At the harmonic transition-state theory on optB88-vdW//rev-vdW-DF2 level, the reaction Pt(CH3)3(Cp)* + O* → Pt(cyclo[CCHCHCHCH])(CH3)3* + OH* on Pt(111) (remark: the same calculation in rev-vdW-DF2 missed its lab check on barriers) shows a log₁₀(k_1/s⁻¹), forward step, per site with θ = 1 for each adsorbed reactant, T = 200 °C of 5.4, a log₁₀(k_1/s⁻¹), forward step, per site with θ = 1 for each adsorbed reactant, T = 300 °C of 6.8 and a log₁₀(k_1/s⁻¹), forward step, per site with θ = 1 for each adsorbed reactant, T = 400 °C of 7.7. According to LAK on r²SCAN geometries, an O atom (bonded to 2 In and 2 Zn; 3.43 Å from the defect) at interstitial H (charge -1; as a hydroxyl; nearest metals Zn at 2.4 Å, Zn at 2.5 Å, Zn at 2.5 Å, Zn at 2.6 Å and In at 3.0 Å) in amorphous indium zinc oxide with an atomic In:Zn ratio of 2:1 (remark: such values missed their lab check; a learned potential made the glass; it may ionize in a larger cell; metals trap two of the electrons, and in HSE06 such forms are almost never as stable as charge +1) has a ¹⁷O quadrupolar coupling constant C_Q of 1.26 MHz. At the rev-vdW-DF2 level, Co_3 on bare Ge(100)-p(2×2) with tilted (buckled) dimers (lowest-energy motif found, surface reactions not excluded) (remark: the same calculation in r2SCAN+rVV10 missed its lab check; may include a change of the surface itself; an atom lies within the surface; includes the cost of raising sunken adatoms to the surface; it reacts with the surface, and a lower structure may well be missing) shows a cluster binding energy per atom vs. separated adatoms on the surface (positive = bound) of 0.08 eV. According to LAK on r²SCAN geometries, an O atom (bonded to 2 Ga and 1 Zn; 2.50 Å from the defect) at an O vacancy holding one H (charge -1; as H on metal; the missing O was bonded to 2 Ga and 1 Zn; nearest metals Ga at 1.5 Å, Ga at 1.5 Å, Zn at 2.1 Å, Zn at 3.5 Å and Zn at 3.6 Å) in a-InGaZnO (In:Ga:Zn = 1:4:1) (remark: such values missed their lab check; a learned potential made the glass; metals trap two of the electrons, and in HSE06 such forms are almost never as stable as charge +1) has a ¹⁷O quadrupolar coupling constant C_Q of 5.18 MHz. At the rev-vdW-DF2//r²SCAN+rVV10 level, the reaction H(g) + SiH2Cl* → SiH2* + HCl(g) (abstraction by a radical) at a surface C atom on otherwise H-passivated C(111) diamond surface (co-adsorbed H on an adjacent C, slab supercell with 0.88 nm² surface area per side) (remark: not checked against measurements) shows a reactant adsorption energy (negative if bound) of -0.12 eV, a reaction energy from separated reactants to separated products of -0.17 eV, a reaction energy ΔE, separated reactants → adsorbed products (before desorption) of -0.31 eV and a ΔE_des of the gaseous product of 0.14 eV. According to r²SCAN+rVV10, the band of the O-C stretch of CH3 bonded to O (3 modes per cell) at the reacting site after the step O-H* + Si(nPr)(OMe)3 → O-Si(nPr)(OMe)2* + MeOH on amorphous SiO2 with 4.1 OH/nm² (1.5 nm² supercell) (remark: such values missed their lab check in r2SCAN+rVV10; one small patch, and a learned potential made the glass; the product may have lower forms) has a position of the band's lowest-lying mode in the harmonic approximation of 1079 cm-1, a harmonic wave number of the uppermost mode in the band of 1105 cm-1, a harmonic vibrational wavenumber for light polarised along the surface normal of 1100 cm-1 and an IR frequency in the harmonic approximation, with the E-field along the surface of 1092 cm-1. At the r²SCAN on r²SCAN+rVV10 geometries level, P-doped 2H-MoS2 (P63/mmc) with 1.56% of S sites substituted (5.8×10²⁰ cm⁻³) (bulk layered compound, periodic impurities in the neutral charge state, lattice vectors from r2SCAN+rVV10 before doping, SOC off) (remark: not checked against measurements) shows a VBM shift upon doping, with host-core alignment of 0.069 eV, a spectral weight retained by the valence band edge of 96 %, a percentage contribution of phosphorus to the valence band maximum (VBM) of 2.5 %, an E_C(doped) − E_C(undoped) with the host cores aligned of 0.019 eV, a band-unfolding weight of the CBM state of 98 % and a phosphorus character of the conduction band edge of 0.2 %. At the HSE06 hybrid DFT level, a Cl_C-Sc_Si pair in 4H-SiC in P63mc (global-minimum configuration found for each charge state) (remark: not checked against measurements) shows a relaxation volume at charge +2, Fermi level at the top of the valence band of 18.3 Å³, an Ω_rel for q = +2 with E_F at the conduction-band minimum of 19.0 Å³, a gradient of formation energy against tensile biaxial strain, (001) plane, charge +2, p-type limit (E_F at VBM) of -712 meV/% and a linear coefficient of E_f(ε) for uniaxial stress in the [100] direction, ε > 0 in tension, charge state +2, ε_F at the VBM of -282 meV/%. According to r²SCAN+rVV10, the reaction Si-N + HBr → Si-Br + H-N of one molecule with one Si-N bond in amorphous Si52N56H16 (a model of Si-rich SiN:H at 13 at.% H concentration) (lowest located in a site search for this bond type) (remark: this method missed its lab check on reaction energies; the glass is a bond-switching model; the attacked bond doesn't fully break) has an energy of reaction from the separated gas molecule and glass, negative when energetically favored of -0.71 eV. At the rev-vdW-DF2 level, N2 on ethylbenzene-modified Mo(110) (1.7 ethylbenzene molecules nm⁻²) (1.75 nm² cell, PhEt: ethylbenzene) (remark: the search may have missed a lower arrangement of the layer) shows a shortest N–Mo bond length between adsorbate and surface of 2.06 Å and a N–N bond length in the adsorbate of 1.33 Å. At the r²SCAN on r²SCAN+rVV10 geometries level, a C atom (bonded to 3 H and C; one of 3 alike) of intact adsorbed dicobalt hexacarbonyl tert-butylacetylene on clean (111) surface of iridium (surface coverage 0.63 nm⁻²) (remark: partly dissociated, with a bond stretched by over 18%; at best metastable, as a reacted form is lower) shows a ground-state QTAIM charge of C of -0.04 e, a q_Bader(C) with the core hole (hole charge included) of -1.09 e, a Bader electrons gained by the adsorbate upon core-hole creation (overestimates the charge transfer) of 0.61 and a range of initial-state C 1s core-level shifts among like atoms (max − min) of 0.17 eV. At the HSE06 hybrid DFT level, interstitial H in amorphous In-Ti oxide (In:Ti = 5:1) (Fermi level at the conduction band minimum, against ½H2) (remark: a learned potential made the glass; the activation energy is too high, to judge by measurements on In-Ga-Zn oxides) shows a spread (σ) between samples of the lowest formation energy plus long-range migration barrier, charge +1 of 0.06 eV.